PET-MAD-S 1.6 (machine-learned potential) predicts that ZrCuInAl (Pmmm) has a bulk modulus K of 101 GPa.